Calculated properties

Task: estimate the TPSS result for L12 FePt3 (+3% uniaxial strain along [110], other dimensions held) (remark: not the ground state).
Answer: magnetization M 1.10 μB/atom
Measurements on unstrained FePt3 (disordered, Fm-3m) find a saturation moment per atom of 1 μB (disordered by plastic deformation, 24.9 at.% Fe).